Simulation summary

HSE gives orthorhombic ZnLiTeCl (space group Pca2₁) a computed energy gap of 3.55 eV.